Calculated properties

Task: estimate the DD-r²SCANH result for a neutral Na vacancy (site 3 of 4) in Na5InS4 [P21/m] (40-atom cell).
Answer: calculated largest E<sub>g</sub> near the Fermi energy 3.260 eV and maximum site-projected spin moment 0.071 Bohr magnetons

Task: estimate the r2SCAN result for FeCo4PdPt5Cu [Pm].
Answer: density 14.75 g cm⁻³, mean NN distance 2.632 Å, lattice parameter c 11.00 Å, conventional-cell β 90.12 degrees, mean nearest-neighbour (NN) distance of platinum for a coordination number of 12 2.672 Å and mean nearest-neighbour (NN) distance of palladium for a coordination number of 12 2.678 Å

Task: estimate the HSE06 result for Hf<sub>2</sub>CoNiSi<sub>4</sub> [Pm].
Answer: electronic DOS in a window of about ±0.4 eV centered on the Fermi energy 0.260 states/eV per atom

Q: What does DD-PBE0 give for a neutral Sn vacancy in ZrSn<sub>2</sub>O<sub>6</sub> [P-31m] (27-site supercell)?
A: The calculated largest E<sub>g</sub> near the Fermi energy is 2.591 eV, the calculated highest occupied to lowest unoccupied eigenvalue gap is 0.000 eV, the net magnetic moment of the simulation cell (spin only) is 4 Bohr magnetons and the maximum site-projected spin moment is 0.426 Bohr magnetons.

Q: What does r2SCAN give for a neutral Sb vacancy (site 2 of 3) in In<sub>2</sub>PSb [Pm] (24-site supercell)?
A: The average outward movement of the atoms coordinating the defect site is -0.391 Å and the largest displacement magnitude among host-lattice atoms is 0.638 Å.

Q: What does SevenNet-l3i5 (machine-learned potential) give for ZrTiAg8 [C2/m]?
A: The polycrystalline shear modulus in the Voigt-Reuss-Hill approximation is 27.01 GPa, the E<sub>VRH</sub> is 74.23 GPa, the largest normal-mode wavenumber at the simulation cell's Brillouin-zone center is 171.6 cm^-1, the mixing enthalpy with respect to Immm ZrAg<sub>4</sub> and Immm TiAg<sub>4</sub> is 3.457 meV atom⁻¹, the VRH Poisson's ratio is 0.374 and the speed of sound (longitudinal, polycrystalline) is 3.831 km/s.

Q: What does r2SCAN give for a neutral Y vacancy in YRh<sub>2</sub>Sn [P6<sub>3</sub>/mmc] (32-atom supercell, referenced to the pure elements)?
A: The formation energy is 4.6 eV.

Q: What does r2SCAN give for a neutral Rb vacancy in Rb<sub>2</sub>MgCdF<sub>6</sub> [Fm-3m] (30-site supercell)?
A: The net magnetic moment of the simulation cell (spin only) is 1 Bohr magnetons and the maximum site-projected spin moment is 0.077 Bohr magnetons.

Q: What does HSE06 give for SnGe2SiSe8 [P2]?
A: The lattice parameter a is 6.031 Å, the b-axis lattice constant is 9.657 Å and the lattice parameter c is 6.048 Å.

Task: estimate the PBEsol+DMFT result for CaV<sub>2</sub>O<sub>5</sub> [Pmmn] (remark: not the ground state).
Answer: highest long-lived on-site d-electron moment in the paramagnetic (PM) phase 1.000 Bohr magnetons and largest instantaneous d-electron local moment 1.579 Bohr magnetons

Task: estimate the HSE06 result for a neutral O vacancy (4-fold site) in LaAuO<sub>3</sub> [P2<sub>1</sub>/m] (30-site supercell).
Answer: calculated largest E<sub>g</sub> near the Fermi energy 3.171 eV and calculated highest occupied to lowest unoccupied eigenvalue gap 3.171 eV

Task: estimate the PBEsol result for the (10-10) surface of Ni5Al [P-62m] (3.7 Å film).
Answer: workfunction 4.6 eV

Task: estimate the N12 result for Cl substituting for O (2-fold site) in SrV3O7 [Pmmn] (1 in 28) (remark: doubtful: it includes the strain energy of another functional's geometry).
Answer: ΔE<sub>sub</sub> 2.5 eV

Task: estimate the r²SCAN+rVV10 result for the (110) surface of MnCoO4 [Imma] (4.0 Å film) (remark: doubtful: the run may have ended in a false, metastable or unconverged electronic or spin state).
Answer: total magnetic moment per atom 0.7 μ_B/atom

Task: estimate the r2SCAN result for Zr<sub>2</sub>TaTiO<sub>8</sub> [C222].
Answer: formation energy -3.4 eV atom⁻¹

Q: What does PBEsol give for neutral Ar in an interstitial position in Ga<sub>2</sub>GeBi [I-42d] (32-site supercell)?
A: The electronic DOS in a window of about ±0.4 eV centered on the Fermi energy is 0.355 states/eV per atom.

Q: What does r2SCAN give for a neutral Pd interstitial in PdAg15 [P-6m2] (32-atom cell)?
A: The largest displacement magnitude among host-lattice atoms is 0.563 Å.

Q: What does PBEsol give for a Sn-on-In substitution (next to 3 Co, 3 Cu and 3 In) in CoCuIn<sub>2</sub> [P6/mmm] (1/18 substitution)?
A: The electronic DOS in a window of about ±0.4 eV centered on the Fermi energy is 0.702 states/eV per atom, the spin polarisation of the electronic states near the Fermi level is -50.91 %, the net magnetic moment of the simulation cell (spin only) is 8.339 Bohr magnetons and the maximum site-projected spin moment is 1.015 Bohr magnetons.

Task: estimate the HSE06 result for the (10-11) surface of Rh3Sn4 [R-3m] (7.0 Å film).
Answer: workfunction 4.4 eV

Task: estimate the PBEsol result for a (110) slab of Ba<sub>2</sub>MgAu [P4/mmm] (film 5.7 angstroms in thickness).
Answer: workfunction 2.3 eV

Q: What does HSE06 give for a (10-10) slab of CoAg<sub>2</sub>Cu<sub>3</sub> [P-3m1] (film 6.9 angstroms in thickness) (remark: doubtful: it includes the strain energy of another functional's geometry)?
A: The surface energy per unit area is 1.1 J/m2.

Task: estimate the HSE06 result for a (10-10) slab of VAl<sub>5</sub> [P6<sub>3</sub>22] (film 8.4 angstroms in thickness).
Answer: workfunction 3.9 eV

Q: What does r²SCAN+D4 give for a (11-20) slab of InAlBP<sub>3</sub> [P3m1] (film 5.6 angstroms in thickness)?
A: The E<sub>vac</sub> − E<sub>CBM</sub> is 4.3 eV.

Task: estimate the PBEsol result for Cd substituting for Ga in GaAl3Sb4 [P3m1] (1 in 4).
Answer: calculated largest E<sub>g</sub> near the Fermi energy 0.375 eV and calculated highest occupied to lowest unoccupied eigenvalue gap 0.000 eV